DFT results

1. GaN(000-1) with adsorbed H, neutral Be atom on Ga's site, fractional H surface coverage 0.75, slab supercell with 1.05 nm² surface area per side: r2SCAN+rVV10 (remark: the polar slab has an unscreened field) QTAIM charge of the Be atom in the second atomic layer 1.73 e, Bader atomic charge of Be in the fourth atomic layer from the surface 1.74 e, Bader atomic charge of Be in layer 6 1.73 e
2. tetragonal barium titanate in P4mm, Be replacing Ti: DFT (r2SCAN) (remark: the perfect host is probably unstable at 0 K; this charge state isn't settled) net atomic charge of Be from Bader analysis, defect charge state +2 1.76 e, net atomic charge of Be from Bader analysis, defect charge state +1 1.76 e, net atomic charge of Be from Bader analysis, defect charge state -2 1.76 e